Computed values

At the WC level, Sb_Te (next to 5 Ge and 1 Sn) in Sn₃Ge₃S₂Te₄ [Cm] (6.25% Sb) shows a calculated gap between filled and empty levels of 0.000 eV.
According to PBEsol, In_Ga in MnCu₂Ga [P4/mmm] (1 in 8) has a substitution energy of 0.92 eV.
According to PET-OMat-S (machine-learned potential), Pt_Cu in Pd₅CuIn₂ [Pbam] (1 in 4) has a substitution energy of 0.01 eV.
At the WC level, a neutral C vacancy in KAgCO3 [Pcca] (24-atom cell) shows a net spin moment of the cell of 2 μB and a largest spin moment on one atom of 1.131 μB.